DFT results

## In3GaSb2PAs (Pm, no. 6)
GGA-PBEsol results
energy of mixing from GaIn3P3As and GaIn3Sb3As in the Pm structure: 25.33 meV/atom